Calculated properties

| formula | space group | functional | theoretical band gap [eV] |
|---|---|---|---|
| PbAl2Te4 | Cccm, No. 66 | HSE | 2.01 |